r2SCAN+rVV10 gives a Br atom (bonded to 3 Co of the surface; one of 2 alike) of reacted Br2 (split into 2 × Br (on Co)) on clean Co(0001) (surface coverage 1.19 nm⁻²) (remark: other products may be lower) a bond length Br-Co (to the surface) of 2.47 Å and a height above the adsorbate-free surface's top heavy atom of 2.0 Å.